Crystal & Symmetry & Case & Functional & ⟨δ⟩ relative to CaSnO$_3$ or SnO$_2$ [mm/s] \\
\hline
LaNiPtSn$_2$ & P4/nmm & recoil-free γ-ray resonance absorption by tin-119 & r2SCAN & 1.69 \\
AuLa$_2$Ni$_4$Sn$_3$ & P-4m2 & recoil-free γ-ray resonance absorption by tin-119 & r2SCAN & 1.72 \\